tetragonal Hf₀.₅Zr₀.₅O₂:Ge,Ce (P42/nmc, 3.12% Ge and 3.12% Ce relative to all cations), 0 GPa, Hf₁₅Zr₁₅GeCeO₆₄ quasirandom supercell, single configuration
functional: r2SCAN+rVV10
effective coordination number of Ge: 4.0
mean bond length of Ge: 1.791 Å
effective coordination number of Hf: 6.5
mean bond length of Hf: 2.134 Å
effective coordination number of Zr: 6.7
mean bond length of Zr: 2.153 Å

Ge-doped antipolar orthorhombic Pbca Hf₀.₇₅Zr₀.₂₅O₂ with 3.12% of the cation sites occupied by Ge, 0 GPa, Hf₂₃Zr₈GeO₆₄ quasirandom supercell, single configuration
functional: r2SCAN+rVV10
effective coordination number of Ge: 5.8
mean bond length of Ge: 1.955 Å
effective coordination number of Hf: 6.8
mean bond length of Hf: 2.133 Å
effective coordination number of Zr: 6.8
mean bond length of Zr: 2.146 Å